Calculated properties

Compound & Symmetry & Functional & Result \\
\hline
KMnF$_{2}$ & Pmmm & r2SCAN+U & largest atomic moment 4.24 μB; magnetisation 0.00 T; lead of parallel spins over the best other order -46 meV per magnetic atom \\
Rb$_{2}$Fe$_{2}$O$_{5}$ & I2$_{1}$3 & r2SCAN+U & net moment 0.0 μB per atom \\
LiVBr$_{3}$ & R32 & r2SCAN+rVV10 & net moment 0.0 μB per atom \\
P$_{4}$TeS$_{4}$ & P-1 & r2SCAN+D4 & volume 27 Å³ per atom \\